DFT (PBEsol) gives a CoNiB(010) slab (Ima2) (7.4 Å thick) a density of states within about 0.2 eV of the Fermi level of 0.974 states/eV per atom, a spin polarisation near the Fermi level of -19.47 % and a largest spin moment on one atom of 1.223 μB.

DFT (PBEsol) predicts that Sn_As (site 2 of 4) in GaAl5As6 (Pmm2) (on 1 of 12 sublattice sites) has a calculated widest gap near the Fermi level of 0.456 eV and a calculated gap between filled and empty levels of 0.000 eV.